DFT results

MnWFeB2 (Cmmm); PBEsol+SOC; density of states within about 0.4 eV of the Fermi level 0.787 states/eV per atom; largest spin moment on one atom 1.349 μB; largest orbital moment on one atom, in size 0.034 μB; energy of mixing from Mn2FeB2 and W2FeB2 in the P4/mbm structure 22.39 meV/atom
RuRhCo (I4mm), neutral Co-on-Rh antisite, 27-atom cell; r²SCAN+rVV10; density of states within about 0.4 eV of the Fermi level 1.185 states/eV per atom; spin polarisation near the Fermi level -8.28 %; net spin moment of the cell 21.76 μB; largest spin moment on one atom 1.981 μB
monoclinic Ta<sub>4</sub>Hf<sub>3</sub>C<sub>7</sub> (C2/m), neutral vacancy on the carbon sublattice (V<sub>C</sub>) (site 1 of 4), 42-atom cell; GGA-PBEsol; density of states within about 0.4 eV of the Fermi level 0.239 states/eV per atom
cubic AlPt<sub>3</sub>, platinum-site silicon (Si<sub>Pt</sub>), 8.33% Si; OFR2; density of states within about 0.4 eV of the Fermi level 0.247 states/eV per atom
tetragonal Ir<sub>4</sub>FeCa<sub>2</sub>Ge<sub>3</sub> (P-4m2), neutral germanium self-interstitial (Ge<sub>i</sub>), 30-atom cell; r²SCAN (remark: not the ground state); density of states within about 0.4 eV of the Fermi level 0.436 states/eV per atom; spin polarisation near the Fermi level -14.25 %; net spin moment of the cell 9.295 μB; largest spin moment on one atom 3.224 μB
tetragonal SnFe<sub>2</sub>Ba<sub>3</sub>O<sub>9</sub> (P4/mmm), neutral vacancy on the barium sublattice (V<sub>Ba</sub>) (site 2 of 2), 30-atom cell; PBEsol+U; density of states within about 0.4 eV of the Fermi level 0.552 states/eV per atom; spin polarisation near the Fermi level -12.23 %; net spin moment of the cell 19.2 μB; largest spin moment on one atom 3.960 μB
monoclinic Pt<sub>8</sub>Fe<sub>2</sub>Mn (C2/m); vdW-DF2; density of states within about 0.4 eV of the Fermi level 1.022 states/eV per atom; spin polarisation near the Fermi level -7.24 %; largest spin moment on one atom 3.606 μB
CsMnVCl6 (P312); r²SCAN+rVV10 (remark: doubtful: the run may have ended in a false, metastable or unconverged electronic or spin state); density of states within about 0.4 eV of the Fermi level 0.414 states/eV per atom
monoclinic GaIr<sub>2</sub> (P2/m), neutral interstitial hydrogen (H<sub>i</sub>), 24-atom cell; SOGGA; density of states within about 0.4 eV of the Fermi level 0.527 states/eV per atom
GaMo<sub>2</sub>C MAX phase, molybdenum-site platinum (Pt<sub>Mo</sub>), 1 in 16; GGA-PBEsol; density of states within about 0.4 eV of the Fermi level 0.555 states/eV per atom
cubic GaSr<sub>3</sub>O (Pm-3m); GGA-PBEsol; density of states within about 0.4 eV of the Fermi level 0.703 states/eV per atom; shear modulus (Hill average) 22.40 GPa; Young's modulus (Hill average) 57.19 GPa; elastic constant C11 60.99 GPa; elastic constant C12 33.56 GPa; elastic constant C44 31.11 GPa
monoclinic Nb<sub>3</sub>Ti<sub>5</sub>C<sub>2</sub>N<sub>6</sub> (Pm), niobium-site tin (Sn<sub>Nb</sub>) (next to 1 C and 5 N), 1 in 6; HSE12s; density of states within about 0.4 eV of the Fermi level 0.323 states/eV per atom
orthorhombic Sn<sub>3</sub>Mg<sub>4</sub> (Immm), neutral vacancy on the tin sublattice (V<sub>Sn</sub>) (next to 9 Mg and 3 Sn), 35-atom cell; r²SCAN; density of states within about 0.4 eV of the Fermi level 0.383 states/eV per atom
tetragonal Ga<sub>4</sub>InRhY (P4/mmm), gallium-site copper (Cu<sub>Ga</sub>), 1 in 16; HSE; density of states within about 0.4 eV of the Fermi level 0.249 states/eV per atom
tetragonal In<sub>2</sub>CuPd<sub>9</sub> (P4/mmm), neutral copper-on-palladium antisite (Cu<sub>Pd</sub>) (site 2 of 4), 24-atom cell; r²SCAN; density of states within about 0.4 eV of the Fermi level 0.718 states/eV per atom
tetragonal AlNiRu<sub>2</sub>TiSi (I4mm); r²SCAN; density of states within about 0.4 eV of the Fermi level 0.379 states/eV per atom; energy of mixing from TiRu2NiAl2 and TiRu2NiSi2 in the P4mm structure -33.18 meV/atom